## NaTiSSe [Pmm2], (001)-plane biaxial strain: +2%
DFT (LDA) results
density of electronic states g(E) within roughly 0.2 eV on either side of the Fermi level: 0.782 states/eV per atom
spin polarization near E_F: 55.84 %
largest atomic spin magnetic moment: 0.708 μ_B
strain energy: 1.864 meV atom⁻¹
half-trace of the in-plane stress tensor (compression negative): 0.758 GPa

## Hg3Zn [Pm-3m]
PBE+SOC results
density of electronic states g(E) within roughly 0.2 eV on either side of the Fermi level: 0.330 states/eV per atom
average band velocity magnitude at E_F: 11.81 10⁵ m/s

## TaNbCN [Pm]
WC results
density of electronic states g(E) within roughly 0.2 eV on either side of the Fermi level: 0.581 states/eV per atom

## C54 TiSi2 [Fddd], uniaxially strained by -1% along [010]
DFT (LDA) results
density of electronic states g(E) within roughly 0.2 eV on either side of the Fermi level: 0.367 states/eV per atom
strain energy: 1.515 meV atom⁻¹
uniaxial stress σ (positive in tension): -3.557 GPa